First-principles data

Q: What does r2SCAN+U give for BeMnAlO4 in P212121, No. 19?
A: The calculated E_gap is 1.55 eV.

Task: estimate the PBE result for Lu3Os7B2 in R-3m, No. 166.
Answer: calculated E_gap 0.00 eV